Calculations on YGe2NbO8 (I-4, #82) with DFT (PBE) yield a min. optical phonon freq. at Γ (imag. as negative) of 126.7 cm^-1.
Calculations on ScPb2TaO6 (Amm2) (+2.4% biaxial strain in the (010) plane) with DFT (PBEsol) yield a min. optical phonon freq. at Γ (imag. as negative) of 46.31 cm^-1.
With GFN1-xTB (tight binding), we obtain for Al4P2AsSb (R3m, #160) a min. optical phonon freq. at Γ (imag. as negative) of 15.18 cm^-1.
With DFT (PBEsol), we obtain for Cu2Se (R-3m) (on the lattice of Cu2S) a min. optical phonon freq. at Γ (imag. as negative) of -61.43 cm^-1.
With revPBE, we obtain for hcp nickel a min. optical phonon freq. at Γ (imag. as negative) of 126.0 cm^-1.
With PET-OMat-S (machine-learned potential), we obtain for Y3ScAu4 (Im-3m, #229) a min. optical phonon freq. at Γ (imag. as negative) of -25.74 cm^-1.
Calculations on CuAu-ordered GaAlAs2 (P-4m2) (-1% biaxial strain in the (001) plane) with DFT (LDA) yield a min. optical phonon freq. at Γ (imag. as negative) of 81.13 cm^-1.
Calculations on a 2D sheet of PbZnSe2 (under an in-plane biaxial strain of +1.5%) with PET-OMat-S+D3(BJ) (machine-learned potential) yield a min. optical phonon freq. at Γ (imag. as negative) of 21.68 cm^-1.
With PET-OMAD-S (machine-learned potential), we obtain for chalcopyrite copper gallium telluride (-0.8% (001) biaxial strain) a min. optical phonon freq. at Γ (imag. as negative) of 50.54 cm^-1.
Calculations on Ta3VO10 (Amm2, #38) with PET-OMAD-S (machine-learned potential) yield a min. optical phonon freq. at Γ (imag. as negative) of -105.0 cm^-1.
With DFT (PBEsol), we obtain for Hg3NF3 (Pm-3m, #221) a min. optical phonon freq. at Γ (imag. as negative) of 34.29 cm^-1.
Calculations on RuCuAl (F-43m, #216) (+1.5% (111) biaxial strain) with DFT (PBE) yield a min. optical phonon freq. at Γ (imag. as negative) of 204.9 cm^-1.
Calculations on WMoSi4 (Cmmm) with PET-OMAD-S (machine-learned potential) yield a min. optical phonon freq. at Γ (imag. as negative) of 181.5 cm^-1.
With DFT (PBE), we obtain for ordered Cd0.5Zn0.5Te (R3m, #160) a min. optical phonon freq. at Γ (imag. as negative) of 35.04 cm^-1.
With EAM (force field), we obtain for TaW (Cmmm) (+3% uniaxial strain along [100]) a min. optical phonon freq. at Γ (imag. as negative) of 104.9 cm^-1.
Calculations on ZrSiTe (zirconium silicon telluride) (P4/nmm, #129) (+1% (100) biaxial strain) with r2SCAN+rVV10 yield a min. optical phonon freq. at Γ (imag. as negative) of 70.03 cm^-1.
Calculations on AlB2-type TaB2 (P6/mmm) (+1.5% biaxial strain in the (0001) plane, other dimensions held) with DFT (LDA) yield a min. optical phonon freq. at Γ (imag. as negative) of 393.9 cm^-1.
With MACE-MPA-0 (machine-learned potential), we obtain for AlSi2NbO8 (I-4m2, #119) a min. optical phonon freq. at Γ (imag. as negative) of -27.95 cm^-1.
Calculations on NiW (Pmm2) with PET-OMat-S (machine-learned potential) yield a min. optical phonon freq. at Γ (imag. as negative) of 52.70 cm^-1.
With SevenNet-0 (machine-learned potential), we obtain for TaNbHfN3 (Amm2, #38) a min. optical phonon freq. at Γ (imag. as negative) of 87.80 cm^-1.
With PET-MAD-S 1.6 (machine-learned potential), we obtain for B2NP (R3m) (+2% biaxial strain in the (0001) plane) a min. optical phonon freq. at Γ (imag. as negative) of 309.1 cm^-1.
Calculations on Pb3ZnTe4 (Cmmm) with PET-MAD-S 1.6 (machine-learned potential) yield a min. optical phonon freq. at Γ (imag. as negative) of -58.13 cm^-1.
With DFT (PBEsol), we obtain for GaNbC2 (P63mc) (-1.5% biaxial strain in the (11-20) plane) a min. optical phonon freq. at Γ (imag. as negative) of 81.86 cm^-1.
Calculations on ordered AlAs0.5P0.5 (P3m1, #156) with DFT (PBEsol) yield a min. optical phonon freq. at Γ (imag. as negative) of 82.52 cm^-1.
Calculations on HgZnSe2 (P3m1) with DFT (PBE) yield a min. optical phonon freq. at Γ (imag. as negative) of 30.59 cm^-1.
With DFT (r2SCAN), we obtain for ScCu2GaO4 (P-3m1) a min. optical phonon freq. at Γ (imag. as negative) of 52.61 cm^-1.
With Stillinger-Weber (force field), we obtain for ordered CdS0.75Se0.25 (P3m1, #156) a min. optical phonon freq. at Γ (imag. as negative) of 58.46 cm^-1.
Calculations on TiSi2O6 (C2, #5) with DFT (PBE) yield a min. optical phonon freq. at Γ (imag. as negative) of 71.61 cm^-1.
Calculations on SnO2 (tin dioxide) (I41/amd, #141) (using the TiO2 cell parameters) with DFT (PBE) yield a min. optical phonon freq. at Γ (imag. as negative) of 94.84 cm^-1.
Calculations on Ti2Ag (I4/mmm, #139) with PET-OMat-S (machine-learned potential) yield a min. optical phonon freq. at Γ (imag. as negative) of 123.8 cm^-1.
Calculations on TiSi (Cmmm) (+4.5% biaxial strain in the (001) plane) with DFT (LDA) yield a min. optical phonon freq. at Γ (imag. as negative) of 123.9 cm^-1.
Calculations on BiSbSeTe2 (R3m, #160) (+1.2% (0001) biaxial strain) with PBE+D3(BJ) yield a min. optical phonon freq. at Γ (imag. as negative) of 44.99 cm^-1.